Calculations on the Fe-Co-Ni compound Fe3Co2Ni (Cmmm, No. 65) with PBE yield an atomic volume of 11.5 Å3/atom.

With MACE-MPA-0 (machine-learned potential), we obtain for calcium gallium arsenide (CaGa2As2) (R-3m, No. 166) an atomic volume of 23.3 Å3/atom.

Calculations on indium gallium aluminum nitride (InGaAlN3) (Cm, No. 8) with PET-OMat-S (machine-learned potential) yield an atomic volume of 12.6 Å3/atom.

With PBEsol, we obtain for rock-salt GeC an atomic volume of 10.2 Å3/atom.